DFT results

Crystal; Symmetry; System; Theory; Remark; Result; observed
Sc₃BiO (110) surface; Pm-3m, no. 221; -; r2SCAN+rVV10; -; surface energy γ 0.9 J/m2; -
Mg₂Ga₂S₅; P-3m1, no. 164; temperature: 300; HSE06+D3; -; lattice thermal conductivity along the c axis at 300 K (BTE, HSE06) 2.20 W m-1 K-1; -
DyZn₅; P6/mmm, no. 191; -; r2SCAN, for the best-conducting or the mean polarisation; above a zero of ε1 at 1.12 eV that is too damped to count; lowest plasmon energy (best-conducting or mean polarization) 11.87 eV; -
LaAgOTe; P4/nmm, no. 129; -; derived from AMSET without the carriers' screening of phonons (r2SCAN's bands fitted to HSE06's, with spin-orbit coupling), and from the phonons' Boltzmann equation (r2SCAN); -; peak p-type ZT at 900 K with the lattice thermal conductivity scaled from 300 K 0.57; -
MgCdSi₂P₄; I-4, no. 82; -; Boltzmann equation in r2SCAN; -; "relative coherence contribution to the lattice thermal conductivity at 300 K (BTE, r2SCAN) 0.76 %; ratio of κL in the most conductive direction to that in the least conductive at 300 K (Boltzmann transport, r²SCAN) 1.10; lowest directional κL at 300 K (r2SCAN, phonon BTE) 12.63 W m-1 K-1; average relative linewidth ⟨Γ/ω⟩ at 300 K from the r2SCAN phonon Boltzmann equation 0.74 %; r2SCAN BTE lattice thermal conductivity at 300 K, averaged over x, y and z 13.51 W m-1 K-1"; -
GaGeTe; R-3m; -; ensemble Monte Carlo (on r2SCAN's valleys corrected by HSE06); -; "drop in electron drift velocity from its peak to its value at twice the peak field 13 %; peak electron drift velocity 0.56 10⁷ cm/s; applied field needed to bring electrons to 90% of their highest drift velocity 20 kV/cm; electron drift mobility in the field direction from Monte Carlo simulation 390 cm2/V·s; ensemble-averaged electron energy at a field strength of 20 kV/cm 0.088 eV; average electron transit velocity for the first 50 nm traveled in a 20 kV/cm field 0.51 10⁷ cm/s"; -
Sc₅Ga₂Bi; I4/mcm, no. 140; -; r²SCAN; -; B0 74 GPa; -
zircon LuVO₄; -; -; Boltzmann equation in r2SCAN; -; "relative coherence contribution to the lattice thermal conductivity at 300 K (BTE, r2SCAN) 5.01 %; ratio of κL in the most conductive direction to that in the least conductive at 300 K (Boltzmann transport, r²SCAN) 1.20; lowest directional κL at 300 K (r2SCAN, phonon BTE) 6.40 W m-1 K-1; average relative linewidth ⟨Γ/ω⟩ at 300 K from the r2SCAN phonon Boltzmann equation 2.28 %; r2SCAN BTE lattice thermal conductivity at 300 K, averaged over x, y and z 6.84 W m-1 K-1; r2SCAN orientationally averaged lattice thermal conductivity κ_lat for 20 nm grains at 300 K 3.29 W m-1 K-1"; thermal conductivity 7.96 W/(m K) (zircon type, along a)
Y₂VO₅; C2/c, no. 15; -; HSE06; without scattering by spins; "κph(300 K) along a from HSE06 Boltzmann transport calculations 2.97 W m-1 K-1; κ_lat along the b axis at 300 K from the phonon Boltzmann equation in HSE06 2.44 W m-1 K-1; lattice thermal conductivity along the c axis at 300 K (BTE, HSE06) 2.67 W m-1 K-1; average lattice thermal conductivity without isotope scattering at 300 K from the Boltzmann transport equation using HSE06 2.72 W m-1 K-1; highest principal lattice thermal conductivity at 300 K from the Peierls–Boltzmann equation with the HSE06 hybrid functional 3.05 W m-1 K-1"; -
spinel Mg₂GeO₄; -; -; TASK; -; calculated Eg^dir − Eg (TASK) 0.00 eV; -
BaGa(BO₃)F₂; P-62c, no. 190; -; Boltzmann equation in r2SCAN; -; "relative coherence contribution to the lattice thermal conductivity at 300 K (r2SCAN) 9.00 %; ratio of κL in the most conductive direction to that in the least conductive at 300 K (Boltzmann transport, r²SCAN) 1.01; lowest directional κL at 300 K (r2SCAN, phonon BTE) 2.54 W m-1 K-1; mean phonon Γ/ω (r2SCAN, 300 K) 2.8 %; r2SCAN BTE lattice thermal conductivity at 300 K, averaged over x, y and z 2.55 W m-1 K-1"; -
perovskite TmCoO₃; -; -; r2SCAN+rVV10; -; ΔHf -2.8 eV atom⁻¹; -